Computed values

BaAl2Te4 (Cccm, #66), conduction-band electrons by HSE06+SOC => peak relaxation-time-normalized power factor at 900 K with S at least 100 μV K⁻¹ in absolute value 11 ×10¹⁰ W/(m K² s)
BaMg2Pb2 (P4/nmm, #129), conduction-band electrons by HSE06+SOC => peak thermoelectric power factor per relaxation time at 600 K 30 ×10¹⁰ W/(m K² s)
Ba2Mg(BO3)2 (R-3m, #166), conduction-band electrons by HSE06+SOC => peak thermoelectric power factor per relaxation time at 300 K 14 ×10¹⁰ W/(m K² s), peak thermoelectric power factor per relaxation time at 600 K 33 ×10¹⁰ W/(m K² s), peak thermoelectric power factor per relaxation time at 900 K 62 ×10¹⁰ W/(m K² s)
Pb4TiO6 (Cc, #9), conduction-band electrons by r²SCAN+SOC => peak thermoelectric power factor per relaxation time at 900 K 18 ×10¹⁰ W/(m K² s)
Ge(SeO3)2 (P2_1/c, #14), holes in the valence band by HSE06+SOC (remark: The holes are so heavy that they may hop rather than move in bands, which the calculation assumes) => peak thermoelectric power factor per relaxation time at 300 K 13 ×10¹⁰ W/(m K² s), peak thermoelectric power factor per relaxation time at 600 K 15 ×10¹⁰ W/(m K² s), peak thermoelectric power factor per relaxation time at 900 K 14 ×10¹⁰ W/(m K² s)
NaSr2IO6 (P2_1/c, #14), holes in the valence band by HSE06+SOC (remark: The holes are so heavy that they may hop rather than move in bands, which the calculation assumes) => peak thermoelectric power factor per relaxation time at 300 K 11 ×10¹⁰ W/(m K² s), peak thermoelectric power factor per relaxation time at 600 K 11 ×10¹⁰ W/(m K² s), peak thermoelectric power factor per relaxation time at 900 K 11 ×10¹⁰ W/(m K² s)
Lu2Ti2O7 (C2/m, #12), holes in the valence band by HSE06+SOC => peak thermoelectric power factor per relaxation time at 300 K 19 ×10¹⁰ W/(m K² s), peak thermoelectric power factor per relaxation time at 600 K 33 ×10¹⁰ W/(m K² s), peak thermoelectric power factor per relaxation time at 900 K 37 ×10¹⁰ W/(m K² s)
C4H2KN3O (P21/c), electrons by HSE06+SOC (remark: The electrons are so heavy that they may hop rather than move in bands, which the calculation assumes) => peak thermoelectric power factor per relaxation time at 300 K 6.6 ×10¹⁰ W/(m K² s), peak thermoelectric power factor per relaxation time at 600 K 6.0 ×10¹⁰ W/(m K² s), peak thermoelectric power factor per relaxation time at 900 K 5.3 ×10¹⁰ W/(m K² s)
C3H4KN7O (P2_1, #4), conduction-band electrons by r²SCAN+SOC (remark: The electrons are so heavy that they may hop rather than move in bands, which the calculation assumes) => peak thermoelectric power factor per relaxation time at 300 K 5.4 ×10¹⁰ W/(m K² s)
Sr2Al6O11 (Pnnm, #58), conduction-band electrons by HSE06+SOC => peak thermoelectric power factor per relaxation time at 300 K 2.8 ×10¹⁰ W/(m K² s), peak thermoelectric power factor per relaxation time at 600 K 7.4 ×10¹⁰ W/(m K² s), peak thermoelectric power factor per relaxation time at 900 K 12 ×10¹⁰ W/(m K² s)
Ba3Sc2TeO9 (P6_3mc, #186), conduction-band electrons by r²SCAN+SOC => peak thermoelectric power factor per relaxation time at 300 K 3.5 ×10¹⁰ W/(m K² s), peak thermoelectric power factor per relaxation time at 600 K 7.4 ×10¹⁰ W/(m K² s), peak thermoelectric power factor per relaxation time at 900 K 9.0 ×10¹⁰ W/(m K² s)
PrZn3P3 (P6_3/mmc, #194), conduction-band electrons by HSE06 hybrid DFT => peak relaxation-time-normalized power factor at 300 K with S at least 100 μV K⁻¹ in absolute value 13 ×10¹⁰ W/(m K² s)
MgSb2Te4 (R-3m), holes by HSE06+SOC => peak thermoelectric power factor per relaxation time at 300 K 7.6 ×10¹⁰ W/(m K² s)
Cu2HgGeSe2S2 (Fmm2), holes by HSE06+SOC => peak thermoelectric power factor per relaxation time at 300 K 13 ×10¹⁰ W/(m K² s), peak thermoelectric power factor per relaxation time at 600 K 41 ×10¹⁰ W/(m K² s), peak thermoelectric power factor per relaxation time at 900 K 71 ×10¹⁰ W/(m K² s)
CaSn2O5 (Cmcm, #63), holes in the valence band by HSE06+SOC => peak thermoelectric power factor per relaxation time at 600 K 25 ×10¹⁰ W/(m K² s), peak thermoelectric power factor per relaxation time at 900 K 28 ×10¹⁰ W/(m K² s)
Ba3(BO3)As (P6_3/mmc, #194), conduction-band electrons by HSE06+SOC => peak thermoelectric power factor per relaxation time at 900 K 48 ×10¹⁰ W/(m K² s)